According to PBEsol, a neutral Sb vacancy in SrPtSb (P-6m2) (under +0.75% of biaxial strain in the (0001) plane (on the ordered crystal's own axes), 24-atom cell) has a density of states within about 0.4 eV of the Fermi level of 0.533 states/eV per atom.
At the r2SCAN level, a P substitutional on C (PC) (site 2 of 3) in monoclinic Mo$_{6}$C$_{5}$ (C2/m) (substitution level 1/15) shows a substitution energy of 0.79 eV.
At the PBEsol level, a neutral Sn vacancy (VSn) in kesterite copper zinc tin sulphide (32-site supercell, all Δμ = 0 relative to the elemental phases) shows a defect formation energy of 3.30 eV.
According to r2SCAN, orthorhombic Ni$_{3}$Fe$_{6}$RuIr$_{2}$ (Cmmm) has a theoretical band gap of 0.00 eV.
At the r2SCAN level, a sheet of Al$_{4}$Te$_{2}$SeS shows a lattice constant a of 3.882 Å, a mean distance to the nearest neighbour of 2.505 Å, a height between the outermost atoms of 5.012 Å, a mean distance from Se to its 3 nearest neighbours of 2.509 Å and a mean distance from S to its 3 nearest neighbours of 2.391 Å.
According to PBEsol, a neutral Ag-on-Se antisite (AgSe) in tetragonal AISe (32-site supercell, all Δμ = 0 relative to the elemental phases) (remark: doubtful) has a defect formation energy of 2.37 eV.
At the PBEsol level, a (111) slab of cubic Sn$_{2}$Au (Fm$\bar{3}$m) (thickness t = 11.6 Å) shows a density of states within about 0.2 eV of the Fermi level of 0.419 states/eV per atom.
At the PBE level, rhombohedral Sn$_{3}$Mg$_{4}$SiN$_{8}$ (R3m) shows a density of 4.540 g/cm³, a mean distance to the nearest neighbour of 1.953 Å, a lattice constant a of 6.707 Å, a lattice constant c of 16.72 Å, a mean distance from Sn to its 4 nearest neighbours of 2.122 Å and a mean distance from Si to its 4 nearest neighbours of 1.847 Å.
According to PBE+D3(BJ), a sheet of ZnI2O6 (P3) (1 layer) has an energy of formation of -0.54 eV per atom.
At the LDA level, 3R-molybdenum(IV) selenide (R3m) shows a volume of 19.3 Å³ per atom.
According to MACE-MPA-0 (machine-learned potential), monoclinic SiCO$_{4}$ (Cc) has a shear modulus (Hill average) of 48.89 GPa and a Young's modulus (Hill average) of 116.0 GPa.
At the r²SCAN+rVV10 level, Yb4Se3S (Pm-3m) (remark: doubtful: it includes the strain energy of another functional's geometry) shows an energy of formation of -2.54 eV per atom.
According to PBE, a (11$\bar{2}$0) slab of rhombohedral AlSc$_{2}$YN$_{4}$ (R3m) (thickness t = 6.4 Å) has a surface energy of 1.93 J/m².
At the PBE level, calcite-type vanadium(III) borate shows a density of states within about 0.4 eV of the Fermi level of 0.441 states/eV per atom, a spin polarisation near the Fermi level of 100 % and a highest zone-centre vibration of the computed cell of 1154 cm⁻¹.
According to LDA, a vanadium substitutional on Ta in trigonal TaTiZrN$_{3}$ (P3m1) (substitution level 1/4) (remark: doubtful: it includes the strain energy of another functional's geometry) has a substitution energy of 0.03 eV.
At the r2SCAN level, cubic B$_{4}$P$_{3}$N (Pm$\bar{3}$m) (remark: doubtful: it includes the strain energy of another functional's geometry) shows an energy of mixing from BP and BN in the Fm-3m structure of 291.8 meV/atom.